Computed values

r2SCAN gives monoclinic Sr₂YPdO₆ [P2₁/c, #14] a ratio of bulk to shear moduli (K/G) of 2.39, a longitudinal acoustic velocity of 6.28 km/s, a sound velocity vT (shear mode) of 3.25 km/s, a Debye sound velocity vD of 3.64 km/s, a ΘD of 453 K and an amorphous limit of the lattice thermal conductivity of 1.2 W m⁻¹ K⁻¹.
r2SCAN gives Sr2Pt2Al [Immm] a PDOS(EF) of strontium 4d orbitals per eV per atom of Sr of 0.30, a PDOS(EF) of platinum 5d orbitals per eV per atom of Pt of 0.16 and a PDOS(EF) of aluminum 3p orbitals per eV per atom of Al of 0.59.
r2SCAN gives orthorhombic MgZr₂ [Cmcm, #63] an atomic volume of 23.1 Å^3/atom.
r²SCAN+U predicts that triclinic BaFe(CO₃)₂ [P1̄, #2] has a ratio of bulk to shear moduli (K/G) of 3.01, a longitudinal acoustic velocity of 5.09 km/s, a sound velocity vT (shear mode) of 2.44 km/s, a Debye sound velocity vD of 2.75 km/s, a ΘD of 351 K and an amorphous limit of the lattice thermal conductivity of 1.0 W m⁻¹ K⁻¹.
r2SCAN gives tetragonal HfNi₂Rh [P4/mmm, #123] an elastic stiffness C11 of 317 GPa, an elastic stiffness C12 of 175 GPa, an elastic stiffness C13 of 150 GPa, an elastic stiffness C33 of 282 GPa, an elastic stiffness C44 of 132 GPa and an elastic stiffness C66 of 125 GPa.
r²SCAN+rVV10 predicts that triclinic C₂₇H₂₉NO₆S [P1, #1] has an electron density-of-states effective mass of 6.5 mₑ, a conduction band effective density of states Nc at 300 K of 4.2e+20 per cm³, an energy offset of the second conduction band from the first of 0.46 eV, an effective hole mass of 31 mₑ, a hole DOS mass mdh of 12 mₑ and a 300 K effective density of valence-band states NV of 1.1e+21 per cm³.
r²SCAN+rVV10 predicts that orthorhombic Ba₂YGeSe₅ [Cmc2₁, #36] has a density of states at the Fermi level of 0.045 per eV per atom.
r2SCAN predicts that monoclinic Y₄GaTeS₂ [P2/m, #10] has an unscreened plasma frequency of 3.36 eV, a r.m.s. Fermi speed of 5.12 ×10⁵ m/s, a ρ0 × λ of 24.0 ×10⁻¹⁶ Ω m², a minimum plasma frequency of 2.74 eV, a maximum Drude plasma frequency of 3.68 eV and a ρ × λ (best axis) of 19.1 ×10⁻¹⁶ Ω m².
r²SCAN shifted to the HSE06 gap gives orthorhombic Mg₂OSe [Pmmn, #59] a RI (long-wavelength limit) of 2.18, a high-frequency dielectric constant of 4.76, a real part of the complex refractive index at 589 nm of 2.26, an optical birefringence (λ → ∞) of 0.070, a birefringence Δn at 589 nm of 0.083 and an Abbe coefficient of 21.
r²SCAN+rVV10 predicts that tetragonal Sc₅Te₄ [I4/m, #87] has a PDOS(EF) of scandium 3d orbitals per eV per atom of Sc of 1.06, a PDOS(EF) of tellurium 5s orbitals per eV per atom of Te of 0.005 and a PDOS(EF) of tellurium 5p orbitals per eV per atom of Te of 0.081.
r²SCAN+rVV10 predicts that rhombohedral Na₂TlPuBr₆ [R3, #146] has a magnetic moment of 0.50 μB per atom.
r2SCAN predicts that hexagonal Rh₆In₃Sn₂B₂ [P6̄2m, #189] has an elastic stiffness C11 of 241 GPa, an elastic stiffness C12 of 114 GPa, an elastic stiffness C13 of 101 GPa, an elastic stiffness C33 of 343 GPa and an elastic stiffness C44 of 67.5 GPa.